Calculated properties

r2SCAN run on CsVWO6 (space group Cc), spin-unpolarized finished: volume = 14.7 Å3/atom
HSE06+D3 run on BaCu2O4 (space group Fmmm) finished: volume = 15.1 Å3/atom
r2SCAN run on CuAuGaAlTe4 (space group I-4) finished: volume = 28.6 Å3/atom
r²SCAN+rVV10 run on Cs2CdSiO4 (space group Pca2_1) finished: volume = 18.3 Å3/atom
r2SCAN run on HgInO2 (space group R-3m) finished: volume = 15.9 Å3/atom
HSEsol run on SiAs12O20 (space group I-4) finished: volume = 17.6 Å3/atom
r²SCAN+rVV10 run on Zr6PbTe (space group Pm-3) finished: volume = 22.2 Å3/atom
r2SCAN run on Sc2HfO5 (space group C2/m) finished: volume = 13.3 Å3/atom
r²SCAN+rVV10 run on BiScS2 (space group C2/c) finished: volume = 24.4 Å3/atom
r2SCAN run on Pb3SeS2 (space group I4/mmm) finished: volume = 27.6 Å3/atom
r2SCAN run on HfTa2ON4 (space group Cmcm) finished: volume = 13.3 Å3/atom
HSE06+D3 run on InSbTe3 (space group Pnma) finished: volume = 31.0 Å3/atom